According to r2SCAN, an O atom (bonded to 3 Ga; 2.81 Å from the defect) at an O vacancy (charge 0; the missing O was bonded to 1 Ga and 2 Zn; nearest metals Ga at 1.5 Å, Zn at 1.7 Å, Zn at 2.8 Å, In at 3.1 Å and Ga at 3.6 Å) in low-density non-crystalline InGaZnO₄ (mass density 4.75 g/cm³) (remark: such values missed their lab check; a learned potential made the glass) has a ¹⁷O quadrupole coupling constant (C_Q) of 5.36 MHz and an EFG asymmetry parameter η of 0.66.

According to optB88-vdW//rev-vdW-DF2, the reaction Al(N(CH3)2)(Cp)* → Al(N(CH3)2)* + (Cp)* on Al-terminated θ-CuAl2(001) (remark: this method puts whole depositions too far uphill) has a reaction energy at infinite separation of the adsorbed species of 0.32 eV.